the aqueous cleavage of the B-O bond of B(OH)2-OSi(OH)3 (a cluster model of borosilicate glass) by HF with H3PO4, 3 further explicit waters, etchant at 1 mol/L, its parts already together, associative path / LC-ωPBE-D3(BJ)/SMD//B3LYP-D4 (remark: this method missed its lab check; the change with temperature is unreliable) / per-bond log10 TST rate (rate in s⁻¹) for 1 M preassociated etchant at T = 80 °C 2.9 / per-bond log10 TST rate (rate in s⁻¹) for 1 M preassociated etchant at T = 160 °C 2.6
gaseous CoI(CO)3, name: tricarbonyliodocobalt / r2SCAN-D4//ωB97X-D3(BJ) (remark: a ground state's spin is unsure) / singlet–triplet splitting ΔE_ST (singlet minus triplet, no ZPE) 0.16 eV
OH/H/Si0.5Ge0.5(100)-(2×1) with 1 ML H, i.e. one H per surface dimer atom, molecular adsorption, coverage 0.82 nm⁻² / r2SCAN+rVV10 (remark: one random arrangement of the alloy; a bond of the surface opens) / Bader charge on the adsorbate (net, positive for electron loss) -0.85 e / adsorption-induced vacuum level shift 0.18 eV / absolute net spin population of the adsorbate from Hirshfeld analysis 0.00 μ_B
Si (Fd-3m) with Sb on 1.85% of the Si sites (9.2×10²⁰ cm⁻³), periodic array of neutral dopants, at the undoped r2SCAN lattice, no spin-orbit coupling / TASK on r2SCAN geometries (remark: the same calculation in HSE06 missed its lab check) / E_F − E_V 1.260 eV / m*_opt (electrons) 0.353 m_0 / ħω_p 1.89 eV
a single Rh adatom on bare InP(110) / r2SCAN+rVV10 / shortest distance to an P atom at the transition state of the lowest-barrier hop 2.25 Å / height h at the TS of the most favorable hop, above the top atom of the clean surface -0.40 Å / Bader charge at the saddle point of the lowest-barrier hop -0.27 e / absolute Hirshfeld spin moment of the adatom at the saddle point of the easiest hop 0.56 μ_B
[Fe(NH2OH)2(H2O)4]2+ in water, octahedral, quintet, ligand bound by 2 O on N, protonated at amine N ×2; ligand, in any protonation state: hydroxylamine / ωB97M-V/SMD//B3LYP-D4 with no outer waters / HOMO energy -8.483 eV / LUMO eigenvalue (state may have diffuse character) 0.425 eV / solvation free energy (continuum model) -846.6 kJ/mol / dipole moment relative to the centre of mass 6.06 D
the Σ57 (227)[1-10] symmetric tilt grain boundary in bcc Mo / DFT-PBEsol (remark: the same calculation in r2SCAN missed its lab check) / grain boundary formation energy 2.158 J/m²
homolytic cleavage of the Se–H bond in gaseous SeH / CCSD(T)//ωB97X-D3(BJ) (remark: not checked against measurements) / 0 K bond dissociation energy 3.16 eV
SiHF3 surface species on a Mo5Si3(110) slab with silicon termination / rev-vdW-DF2 (remark: some starts fell apart, so it may be short-lived) / maximum F-Si bond length within the adsorbate 1.59 Å / intramolecular Si–H bond length of the adsorbed species 1.47 Å
gaseous NiCpH, name: (cyclopentadienyl)hydridonickel / r2SCAN-D4//ωB97X-D3(BJ) (remark: the singlet is spin-contaminated, so the true gap is probably about twice this) / singlet–triplet splitting ΔE_ST (singlet minus triplet, no ZPE) 0.33 eV
La5RuPb3 [P63/mcm], r2SCAN structure / LAK / (ρ₀λ)_a, constant mean free path 71.3 ×10⁻¹⁶ Ω m² / ρλ along the c axis at constant λ 20.3 ×10⁻¹⁶ Ω m² / resistivity × mean free path (constant MFP, based on direction-averaged conductivity) 38.8 ×10⁻¹⁶ Ω m²
1T-ZrS2 monolayer, free-standing, with adjacent upper-face and lower-face S vacancies at minimum separation and one Al atom / HSE06+rVV10 on r2SCAN+rVV10 geometries (remark: the same calculation in r2SCAN+rVV10 missed its lab check; the empty opening is metastable) / E_ads at the most favorable site, referenced to the isolated atom, positive for binding 2.87 eV / transition-state energy relative to the isolated atom, for passage through the sheet -2.31 eV / lowest-energy-site energy with respect to an adatom on the pristine monolayer -0.64 eV / energy change from an adatom on the pristine sheet to the transition state for crossing the sheet -0.08 eV